Simulation summary

Al (space group Fm-3m), cleavage through a sheet of Mo on Al sites in the (111) plane, 3.63 Mo per nm² or 1 per 4 primitive cells of the plane, neutral cell, cut between atomic planes 2.30 Å apart, with Mo in the crystal before cleaving | r2SCAN meta-GGA (remark: estimated from the stress that remains) | expansion normal to the sheet -0.04 Å